Computed values

GGA-PBEsol predicts that interstitial H in InGaZnO4 in P2/m (with its cations ordered, in the lowest form on its migration path) (remark: a rival form or path lies close; not checked against measurements) has a lowest principal value of the elastic dipole (positive if it expands the crystal) (charge +1, Fermi level at the valence band top) of 1.6 eV, a middle principal value of the elastic dipole (positive if it expands the crystal) (charge +1, Fermi level at the valence band top) of 4.5 eV and a highest principal value of the elastic dipole (positive if it expands the crystal) (charge +1, Fermi level at the valence band top) of 10.2 eV.

ωB97X-D3(BJ) gives the reactant adduct in the vapor-phase ligand-exchange step MoO2Br2 + AlH3 → MoH(O)2Br + AlH2Br (spin singlet) a Al-Br distance (bond that the reaction forms) of 3.93 Å and a Al-Br Mayer bond order (bond that the reaction forms) of 0.00.

r2SCAN+rVV10 gives a free-standing (011) film of 3 cation layers cut from monoclinic (P21/c) ZrO2 (bare) (remark: not checked against measurements) an effective coordination number in cation layer 1 (counted from the face with the higher vacuum level) of 5.1, an effective coordination number in cation layer 2 (counted from the face with the higher vacuum level) of 5.8 and an effective coordination number in cation layer 3 (counted from the face with the higher vacuum level) of 4.6.

optB86b-vdW on r2SCAN geometries gives dissolved Ag in NiAl in Pm-3m (rich limits set by the pure elements or spontaneous vacancies, ignoring other compounds) (remark: the same calculation in r2SCAN missed its lab check; this route is in doubt) an equilibrium activation energy of diffusion by Ni vacancies, from its most stable site (Ni-rich) of 4.77 eV and an equilibrium activation energy of diffusion by Ni vacancies, from its most stable site (Al-rich) of 2.41 eV.

r²SCAN predicts that La-doped polar orthorhombic HfO2 (Pca2₁) with La on 18.8% of cation sites and charge-compensating vacancies on 4.69% of O sites (0 GPa, Hf26La6O61 quasirandom supercell, single configuration) (remark: not checked against measurements; the polar phase is strongly distorted) has a Hill bulk modulus of 182 GPa and a Hill shear modulus of 81 GPa.

rev-vdW-DF2 predicts that SiH3F(ads) on NbSi2(10-12) with Si termination (remark: some starts fell apart, so it may be short-lived) has a zero-point energy change on adsorption of 0 eV, a net Bader charge on the adsorbate of -0.55 e, a work function change on adsorption (one adsorbate per 1.53 nm²) of 0.05 eV and a highest harmonic wavenumber of the adsorbate of 2138 cm-1.

RPBE ΔSCF on r2SCAN+rVV10 geometries predicts that an I atom (bonded to Hf, and to 3 W of the surface; one of 2 alike) of intact adsorbed HfI4 on clean W(110) surface (surface coverage 0.88 nm⁻²) (remark: not checked against measurements; partly dissociated, with a bond stretched by over 18%) has a core-level I 3d5/2 binding-energy shift (relative to I bonded to Hf in gaseous HfI4, after adding the adsorbate-free surface's work function) of -1.03 eV.

ωB97M-V//PBE0-D3(BJ) gives the gas-phase reaction BH2(NiPr2) → BH3 + iPrN=CMe2 (remark: not checked against measurements; the saddle lies below the separated products) an activation enthalpy at 298 K (one step) of 186.4 kJ/mol, a Gibbs energy of activation at 298 K and 1 bar (one step) of 185 kJ/mol, a Gibbs energy of activation at 500 K and 1 bar (one step) of 183 kJ/mol and a Gibbs energy of activation at 700 K and 1 bar (one step) of 181 kJ/mol.

GGA-PBEsol predicts that perovskite SrTiO3 ((001) film at -1% biaxial strain, space group I4cm, pseudocubic axes a ≤ b, single domain at 0 K and fixed strain) (remark: the same calculation in r2SCAN+rVV10 missed its lab check; functionals disagree on how polar it is; seems to include a switch that may be irreversible; the cell is polar, so this may be a frozen ferroelectric's response; r2SCAN+rVV10 missed a lab check of how strain shifts anatase's soft mode; omits the quantum motion that keeps real SrTiO3 non-polar) has a polarization induced by 1 MV/cm (normal to the film, in the softer sense) of 43.14 μC/cm² and an energy density stored at 1 MV/cm (normal to the film, in the softer sense) of 3.08 J/cm³.

LAK on r2SCAN geometries gives a Zn atom (bonded to 5 O; to 4 O without the defect; 3.43 Å from the defect) at an O vacancy holding one H (charge +1; as H on metal; the missing O was bonded to 1 In, 1 Ga and 2 Zn; nearest metals Ga at 1.7 Å, In at 2.2 Å, Zn at 2.9 Å, Zn at 3.0 Å and Zn at 3.0 Å) in amorphous In-Ga-Zn-O (In:Ga:Zn = 3:1:2) (remark: such values missed their lab check; a learned potential made the glass; includes a lasting rearrangement of the glass) a quadrupole coupling C_Q of ⁶⁷Zn of -23.0 MHz.

r2SCAN+rVV10 predicts that wurtzite ZnO containing 25 at.% beryllium relative to total cations ((0001) film, equibiaxial strain -1%, one SQS realization, cell contents Zn36Be12O48) (remark: not checked against measurements) has a longitudinal sound speed along c at open circuit of 7.08 km/s.

r²SCAN predicts that Mo at the (11-24)[1-100] symmetric tilt grain boundary in hcp Ru (one solute atom per 0.65 nm²) (remark: only its sign was checked against measurements; the host has moments that may be an artifact) has a Rice-Wang change in the work of separation per solute atom (negative if embrittling) (solute at its most stable site on either fracture surface) of -0.07 eV and a change in the work of separation per area (solute at its most stable site on either fracture surface) of -0.02 J/m².

ωB97M-V//ωB97X-D3(BJ) gives gaseous GeCl4 (name: germanium tetrachloride) (remark: not checked against measurements) an adiabatic ionization energy of 11.34 eV, a vertical electron affinity of 0.62 eV, an adiabatic electron affinity of 1.92 eV and an anion vertical detachment energy of 3.57 eV.

PBE0-D3(BJ)/SMD//B3LYP-D4 with no outer waters predicts that the aqueous conversion of [Ag(C3H4N2)(H2O)2]⁺ (T-shaped, singlet, ligand bound by 1 ring N, protonated at ring N) to [Ag(C3H4N2)(H2O)]⁺ (linear, singlet, ligand bound by 1 ring N, protonated at ring N) (balanced by liquid water; ligand, in any protonation state: imidazole) (remark: not checked against measurements) has a standard Gibbs energy change at 25 °C of -9.6 kJ/mol.

harmonic transition-state theory on rev-vdW-DF2 predicts that the reaction Ni(CH2CHCH2)(Cp)* → Ni(cyclo[CCHCHCHCH])(CH2CHCH2)* + H* on Ni-terminated δ-Ni2Si(100) (axes b < a < c) (remark: this method missed its lab check on barriers; close to its periodic image, so may depend on the cell's size; the barrier may be too low, as DFT didn't follow the whole path) has a log10 of the forward rate constant in s⁻¹ (200 °C) of -0.5, a log10 of the forward rate constant in s⁻¹ (300 °C) of 1.9, a log10 of the forward rate constant in s⁻¹ (400 °C) of 3.6, a log10 of the backward rate constant in s⁻¹ (300 °C, per site at unit coverages) of 1.6 and a log10 of the reaction probability per collision from the gas (300 °C) of 0.0.

GGA-PBEsol predicts that a 2-atom Ru nanocluster on the CH3-capped Si(111) surface, one CH3 per top Si atom (most stable structure located, not reacted with the substrate) (remark: the same calculation in r2SCAN+rVV10 missed its lab check; a much lower form may have been missed; rests on an intact structure that is metastable against reacting with the surface; the flat form isn't level) has an energy per atom relative to the bulk metal of 5.35 eV and a binding energy per atom against free atoms (positive if bound) of 2.42 eV.

one-shot HSE06 on r2SCAN+rVV10 orbitals and geometries predicts that an antipolar o-Hf0.5Zr0.5O2 (100) film (Pbca, freestanding, 6 cation layers thick) (indexed with a = 10.0 Å, b = 5.2 Å, c = 5.1 Å, Hf and Zr on alternating planes, each surface with 1 NH in place of O per 27 Å²) (remark: this method missed its lab check; sensitive to the arrangement of H; the k-mesh can miss a band edge) has an ionisation energy (from the bulk band edge, mean of both faces) of 7.76 eV.

r2SCAN on r2SCAN+rVV10 geometries predicts that intact adsorbed ZrCl4 on adsorbate-free β-Si3N4(0001) (surface coverage 0.67 nm⁻²) (remark: the surface is metastable, as it has a lower form) has a shift of the vacuum level by the adsorbate (relative to the adsorbate-free surface) of 0.16 eV.

HSE06 ΔSCF on r2SCAN geometries gives an oxygen–magnesium divacancy (VO–VMg) in B1 MgO (charge -2, atom: Mg with 5 O at 2.13 Å, 2.1 Å from the defect) (remark: such values missed their lab check, which had only other elements; the frozen core may make Mg's shifts 10 to 20% too large) a core-level Mg 2p binding-energy shift (relative to the perfect crystal) of -1.26 eV.

r2SCAN with HSE06 band edges gives B on P's site in zinc-blende AlP in F-43m (in the growth that favours it most, with chemical potentials relative to the elements of -0.13 eV for B and -1.49 eV for P) (remark: not checked against measurements) a formation energy with Fermi level at valence band top (charge 0) of 3.04 eV, a formation energy with Fermi level at valence band top (charge -1) of 3.81 eV, a formation energy with Fermi level at valence band top (charge -2) of 5.28 eV and a formation energy with Fermi level in mid gap of 2.67 eV.

PBEsol ΔSCF on r2SCAN+rVV10 geometries predicts that a C atom (bonded to 3 H and Al; one of 2 alike) of intact adsorbed AlMe2Cl on F-terminated amorphous Al2O3 (7.2 F nm⁻²) (surface coverage 0.90 nm⁻²) (remark: not checked against measurements; one small patch, and a learned potential made the glass; the surface is metastable, as it has a lower form; a bond of the surface opens) has a core-level C 1s binding-energy shift (relative to C bonded to 3 H and Al in gaseous AlMe2Cl) of -0.62 eV.

rev-vdW-DF2 predicts that atomic H adsorbed on Al-terminated θ-CuAl2(001) precovered with 4.1 C2H5 per nm² (surface cell area 1.46 nm²) (remark: this method missed its lab check on clean surfaces; the surface itself rearranges) has a formation energy (against H2(g)) of -0.16 eV and a change in adsorption energy from the clean surface (positive if weaker) of -0.07 eV.

r²SCAN gives Ta substituting for Si (TaSi) in CoSi2 in Fm-3m (remark: not checked against measurements) a formation energy relative to that of Ta's most stable site (extreme Co-rich limit, where a native defect costs no energy) of 0.03 eV, a formation energy relative to that of Ta's most stable site (extreme Si-rich limit, where a native defect costs no energy) of 0.50 eV and a formation energy relative to that of Ta's most stable site (chemical potentials midway between their two extremes) of 0.26 eV.

r²SCAN gives diamond-cubic Si (Fd-3m) with 3.12% of its atoms replaced by Sb (1.5×10²¹ cm⁻³) (periodic dopants in charge state q = 0, undoped lattice parameters from r2SCAN) (remark: the same calculation in HSE06 missed its lab check) a change from spin-orbit coupling in the optical effective mass (undoped host with as many electrons in rigid bands) of 0.0 %.

r²SCAN predicts that a H–C defect pair (H_i–C_Si) in alpha-quartz SiO2 in P3_221 (charge +1, C1 symmetry, local vibrational mode: the 6th highest of 6, mostly of atoms other than the defect's H and C, in a phonon gap) (remark: its lab check passed, but had no case like this) has a harmonic wavenumber of 930 cm-1.

r2SCAN+rVV10 gives TiO2 (anatase, 16 f.u.) with Ti partially replaced by 1 Y and 1 Ta (lowest-energy configuration found, zero stress, space group P1) (remark: not checked against measurements) a shortest lattice constant of 3.806 Å, a middle lattice constant of 3.808 Å, a longest lattice constant of 9.715 Å, a volume per formula unit of 35.21 Å³ and a largest displacement from an ideal site of 0.25 Å.

LDA on r2SCAN+rVV10 geometries predicts that a ferroelectric Pca2_1 Hf0.5Zr0.5O2(111) film sandwiched between Ru(0001) electrodes under short-circuit conditions (hcp ruthenium strained onto a cation-ordered film of 6 cation planes, sharp-interface monodomain model, P relative to the cubic CaF₂-type structure, 1/4 oxygen atom inserted per terminal cation at the upper interface, polarized from top to bottom) (remark: not checked against measurements; includes any change in the interface's reconstruction) has an energy change from the stoichiometric interface (relative to O2 at 0 K, uncorrected) of -2.64 eV per O added.

RPBE//r2SCAN+rVV10 gives the removal of one surface atom as MoOF4(g) on (110) face of Mo carrying half a monolayer of O adatoms in threefold hollows with 2×1 periodicity, following adsorptive uptake of 21.5 F per nm² (1.12 nm² surface cell) (remark: not checked against measurements; a rebuilt layer, which a real surface needn't reach; an upper bound) a removal energy (at the easiest site found, with any ligands taken from the surface) of 0.59 eV.

r2SCAN+rVV10 gives B1-phase Ga0.75Sc0.25N with Y occupying 16.7% of cation sites (0 GPa, Ga28Sc12Y8N48 quasirandom supercell, single configuration) an effective coordination number of Ga of 5.1, a mean bond length of Ga of 2.111 Å, an effective coordination number of Sc of 5.8, a mean bond length of Sc of 2.224 Å, an effective coordination number of Y of 5.8 and a mean bond length of Y of 2.323 Å.

B2GP-PLYP-D3(BJ)//ωB97X-D3(BJ) gives the gas-phase dissociative electron attachment e⁻ + Sn(OH)(dmamp) → Sn(dmamp)⁻ (rearranged) + OH (dmamp: 1-dimethylamino-2-methyl-2-propoxo) (remark: not checked against measurements) a thermochemical threshold energy at 0 K of 3.84 eV.

GGA-PBEsol gives a single Mo atom adsorbed on Zn(0001) (remark: the same calculation in r2SCAN+rVV10 missed its lab check on metal adatoms; functionals disagree on its spin) an adsorption energy from the free atom (negative if bound) of -2.995 eV.

RPBE//rev-vdW-DF2 predicts that NO(ads) on Mo5Si3(110) with Si termination (remark: the same calculation in rev-vdW-DF2 missed its lab check on binding energies) has a harmonic free energy of adsorption at 10 Pa (200 °C) of -0.70 eV, a harmonic free energy of adsorption at 10 Pa (300 °C) of -0.43 eV and a harmonic free energy of adsorption at 10 Pa (400 °C) of -0.17 eV.